Within r2SCAN + T-matrix and Boltzmann transport, a S-on-C substitution (S_C) in 4H-CSi (No. 186) (4H polytype, hexagonal (h) C site, charge +2, no free-carrier scattering, 1e20 defects/cm³, 300 K, relaxation-time approximation) (remark: this method missed its lab check on dopants that give free carriers; the defect's scattering is probably a little low) is found to have a frequency below which phonons contribute 50% of κL of 3.8 THz and a phonon MFP Λ at κ_cum/κL = 50% of 1000 nm.